First-principles data

[r²SCAN] KTe3O6F (R-3, no. 148), at 300 K: median speed (heat carriers along the best direction) = 1.3 km/s, median lifetime (heat carriers along the best direction) = 2.9 ps
[r2SCAN+rVV10] 2H-WS2 (P6_3/mmc, no. 194), at 300 K: median speed (heat carriers along the worst direction) = 1.0 km/s, median lifetime (heat carriers along the worst direction) = 56 ps